Formula, Case, Theory, Remark, Reaction energy of the ligand's uptake [eV]
AlOF in the amorphous phase, "reaction Al(acac)2* + F* + Hacac(g) → Al(acac)3* + HF(g) at a top Al atom (originally bonded to 4 F and 2 O), rebuilt surface, 1.39 nm² simulation cell", rev-vdW-DF2//r²SCAN+rVV10, not checked against measurements; a state may be metastable; crowded by its periodic images; one site of one small amorphous model, 1.49